## Au4Ag2ZnCd in I4/mmm, uniaxial [110] strain of +3%
PBEsol results
lowest zone-center optical phonon frequency (negative if imaginary): 55.13 cm⁻¹

## Ge3Se4O2 in P1
r2SCAN results
unit-cell edge length a: 5.947 Å
length of lattice vector b: 6.019 Å
c: 6.756 Å
volumetric mass density: 4.488 g cm⁻³
mean distance to the closest neighbouring atom: 2.040 Å
shortest center-to-vertex distance in the Ge coordination polyhedron: 1.770 Å

## Ga2Al3PBi4 in R3m, using the Ga2Al3PSb4 cell parameters
PBEsol results
near-Fermi-level density of states (DOS, window half-width ≈ 0.2 eV): 0.083 states/eV per atom

## HfTiC2 in Pmmn
PBEsol results
mean atomic volume: 11.1 Å³ per atom

## ScCu2AlO4 in P-3m1
r2SCAN results
remark: doubtful
directionally averaged hole effective mass (harmonic mean): 2.425 m₀

## Mg6Ga3Si2Ge in C2, (001)-plane biaxial strain: -2.4%
BEEF-vdW results
near-Fermi-level density of states (DOS, window half-width ≈ 0.4 eV): 0.214 states/eV per atom
strain-induced change in total energy: 9.552 meV per atom
average in-plane stress (tensile positive): -3.200 GPa

## LiTiRhPb in F-43m, pressurized to 2.5 GPa
PBEsol results
lowest zone-center optical phonon frequency (negative if imaginary): 170.6 cm⁻¹
mean high-frequency relative permittivity: 22.41
static refractive index n(0) averaged over directions: 4.734
optical birefringence (extraordinary minus ordinary): 0.000

## Hf2TaCN2 in I4mm
HSE06 results
calculated E_gap: 0.00 eV

## La2Ni3P4 in P-4m2
r2SCAN results
near-Fermi-level density of states (DOS, window half-width ≈ 0.2 eV): 0.387 states/eV per atom

## Rb2AuCuSe2 in C2/m
LDA results
directionally averaged hole effective mass (harmonic mean): 0.353 m₀

## AcRhH6 in R-3m, -3% biaxial strain in the (0001) plane, other dimensions held
HSE06 results
mean distance to the closest neighbouring atom: 1.753 Å
shortest center-to-vertex distance in the Rh coordination polyhedron: 1.634 Å
distance from rhodium to the furthest atom in its first coordination sphere: 1.634 Å

## BaPbSe2 in P63/mmc
PBEsol results
elastic stiffness c13: 34.30 GPa
elastic stiffness c33: 81.44 GPa
elastic stiffness c44: 32.43 GPa
ν_VRH: 0.287
longitudinal acoustic velocity (polycrystalline average): 3.379 km s⁻¹
transverse elastic wave velocity in the polycrystal: 1.846 km s⁻¹